Computed values

According to LAK on r²SCAN geometries, an O atom (bonded to 1 In and 2 Zn; to 1 In and 3 Zn without the defect; 3.91 Å from the defect) at interstitial H (charge +1; as a hydroxyl; nearest metals Zn at 2.4 Å, Zn at 2.4 Å, In at 2.7 Å, In at 2.7 Å and In at 2.7 Å) in low-density amorphous InGaZnO4 (5.24 g/cm³) (remark: such values missed their lab check; a learned potential made the glass) has a ¹⁷O quadrupole coupling C_Q (eQV_zz/h) of 3.86 MHz.